Calculated properties

Within PBE0-D3(BJ) on r²SCAN+rVV10 geometries, the reaction Si-Si + NH3 → Si-NH2 + H-Si of one molecule with one Si-Si bond in x = 1.5 composition of a-SiOₓ modeled by Si44O66 (single site chosen for a low-energy TS: bond length 2.42 Å, Si under attack bound to 2 O and 2 Si, departing Si bound to 2 O and 2 Si with angles of 102°, 111° and 117° to that bond) (remark: not checked against measurements; the glass is a bond-switching model) is found to have an initial-state energy (molecule next to the bond) referenced to the free gas and the bare glass of -0.23 eV.

Within PBE0-D3(BJ) on r²SCAN+rVV10 geometries, the reaction Si-O + H2 → Si-H + H-O of one molecule with one Si-O bond in organosilica glass (SiCOH) with Si:CH3 = 3:2 (model composition Si27C18O45H54) (attack at the Si of one SiO3C1 unit, 1.64 Å bond taken as typical, leaving O shared by 2 Si with a bridging angle of 134°) (remark: not checked against measurements; the glass is a bond-switching model) is found to have an initial-state energy (molecule next to the bond) referenced to the free gas and the bare glass of -0.11 eV.

The reaction Si-H + HF → Si-F + H2 of one molecule with one Si-H bond in amorphous hydrogenated silicon carbonitride (a-SiCN:H) containing 21 at.% hydrogen (Si46N32C26H28 model) (one 1.48 Å bond chosen for a low-energy final state, first coordination shell 1 H + 3 N around the attacked Si and 1 Si around the leaving H) was studied in r²SCAN+rVV10 (remark: not checked against measurements; the glass is a bond-switching model; this glass's gap and easiest reactions may be those of defects), where its initial-state energy (molecule next to the bond) referenced to the free gas and the bare glass equals -0.50 eV.

Within r²SCAN+rVV10, the reaction Si-O + HF → Si-F + H-O of one molecule with one Si-O bond in Al2SiO5 glass (at a 1.7 Å scissile bond chosen as representative, where the attacked silicon has 4 O ligands and the leaving oxygen binds 2 Si and 1 Al at 92° and 139° to the bond) (remark: not checked against measurements; a learned potential made the glass; other bonds change too; the search is unsure in glasses with a metal; includes a lasting rearrangement of the glass) is found to have an initial-state energy (molecule next to the bond) referenced to the free gas and the bare glass of -0.37 eV.

The reaction Si-H + HCl → Si-Cl + H2 of one molecule with one Si-H bond in amorphous SiC:H dielectric whose H atomic fraction is 42% (represented by Si40C44H60) (one bond (1.48 Å) selected as representative, nearest neighbors of the attacked Si: H 1.48 Å, C 1.85 Å, C 1.87 Å, C 1.89 Å, leaving H bonded to 1 Si) was studied in r²SCAN+rVV10 (remark: not checked against measurements; the glass is a bond-switching model), where its initial-state energy (molecule next to the bond) referenced to the free gas and the bare glass equals 0.05 eV.

The reaction Si-O + HF → Si-F + H-O of one molecule with one Si-O bond in borosilicate glass with four B to 15 Si (modelled as Si30B8O72) (at one 1.63 Å bond picked as typical, with the attacked Si bonded to 4 O, and the leaving O to 2 Si at an angle of 126° to the bond) was studied in PBE0-D3(BJ) on r²SCAN+rVV10 geometries (remark: not checked against measurements; the glass is a bond-switching model), where its initial-state energy (molecule next to the bond) referenced to the free gas and the bare glass equals -0.28 eV.

The reaction B-C + H2O → B-OH + H-C of one molecule with one B-C bond in SiBCN (amorphous, 8 at% H, model formula Si28B24N54C8H10) (single typical site: bond length 1.55 Å, B under attack with 2 N and 1 C neighbors, departing C with 2 B and 2 Si neighbors at 99°, 111° and 118° to the bond) was studied in rev-vdW-DF2 on r²SCAN+rVV10 geometries (remark: not checked against measurements; the glass is a bond-switching model; this glass's gap and easiest reactions may be those of defects), where its initial-state energy (molecule next to the bond) referenced to the free gas and the bare glass equals -0.56 eV.

Within r²SCAN+rVV10, the reaction Si-N + NH3 → Si-NH2 + H-N of one molecule with one Si-N bond in amorphous hydrogenated silicon carbonitride (a-SiCN:H) containing 39 at.% hydrogen (Si36N22C28H54 model) (one representative bond, d(Si–N) = 1.72 Å, attacked Si bound to 3 N + 1 C, leaving N to 1 H + 2 Si, angles to the bond at N = 118°, 128°) (remark: not checked against measurements; the glass is a bond-switching model) is found to have an initial-state energy (molecule next to the bond) referenced to the free gas and the bare glass of 0.30 eV.

Within r²SCAN+rVV10, the reaction Si-O + HBr → Si-Br + H-O of one molecule with one Si-O bond in organosilicate glass (SiCOH) with one methyl group to each Si (modelled as Si22C22O33H66) (at one 1.63 Å bond picked as typical, with the attacked Si bonded to 3 O and 1 C, and the leaving O to 2 Si at an angle of 133° to the bond) (remark: not checked against measurements; the glass is a bond-switching model) is found to have an initial-state energy (molecule next to the bond) referenced to the free gas and the bare glass of 0.03 eV.

Within rev-vdW-DF2 on r²SCAN+rVV10 geometries, the reaction Si-O + HCl → Si-Cl + H-O of one molecule with one Si-O bond in Si2N2O glass (one site selected for a low-lying transition state and product, d(Si–O) = 1.63 Å, ∠Si–O–Si = 120°, attacked Si with 3 O and 1 N neighbors, leaving O with 2 Si) (remark: not checked against measurements; a learned potential made the glass) is found to have an initial-state energy (molecule next to the bond) referenced to the free gas and the bare glass of 0.01 eV.

Within PBE0-D3(BJ) on r²SCAN+rVV10 geometries, the reaction Al-O + NH3 → Al-NH2 + H-O of one molecule with one Al-O bond in HfAl2O5 glass (single 1.8 Å bond picked for low TS energy, attacked Al 4-fold coordinated by O, leaving O 3-fold coordinated by Al with its other bonds at 120° and 131° to this one) (remark: not checked against measurements; a learned potential made the glass; other bonds change too; the search is unsure in glasses with a metal; includes a lasting rearrangement of the glass) is found to have an initial-state energy (molecule next to the bond) referenced to the free gas and the bare glass of 0.17 eV.

Within r²SCAN+rVV10, the reaction Al-O + CH3OH → Al-OCH3 + H-O of one molecule with one Al-O bond in Al2O3 glass (single 1.73 Å bond picked for low TS energy, attacked Al 4-fold coordinated by O, leaving O 3-fold coordinated by Al with its other bonds at 127° and 134° to this one) (remark: not checked against measurements; a learned potential made the glass; other bonds change too; the search is unsure in glasses with a metal; includes a lasting rearrangement of the glass) is found to have an initial-state energy (molecule next to the bond) referenced to the free gas and the bare glass of 0.82 eV.